| Formula | Space group | System | Theory | Remark | Result |
|---|---|---|---|---|---|
| IrPTe | Pbca | (001) face, thickness t = 12.2 Å | hybrid DFT (HSE06) | - | calculated smallest direct gap 1.263 eV |
| Hf4C2AsS | P-6m2 | (11-20) face, thickness t = 8.4 Å | r²SCAN+SOC | doubtful: it includes the strain energy of another functional's geometry | surface energy 2.32 J/m2 |
| CaSnO3 | Pnma | Na substituting for Ca, 1 in 8 | MACE-MPA-0 (machine-learned potential) | - | substitution energy 3.82 eV |
| hexagonal gadolinium oxysulfide | P-3m1 | (11-20) face, thickness t = 5.7 Å | DFT (r2SCAN) | - | surface energy 1.29 J/m2 |